Calculated properties

monoclinic HfO2 (P21/c), C on O's site next to N on O's site, charge 0, spin 1/2, on the O site with 4 Hf at a mean 2.20 Å and the O site with 3 Hf at a mean 2.08 Å, about C1 symmetry, nucleus: Hf with 6 O at 2.05 to 2.25 Å and 1 N at 2.55 Å, 3.87 Å from the atom with the most spin
functional: HSE06
remark: this charge is never the stable one; the isotropic part lacks core polarization
¹⁷⁷Hf HFC principal value A_ii (lowest in magnitude): 9.96 MHz
principal component of A(¹⁷⁷Hf) with the second-largest magnitude: 10.6 MHz
largest-magnitude principal value of the ¹⁷⁷Hf hyperfine tensor: 14.7 MHz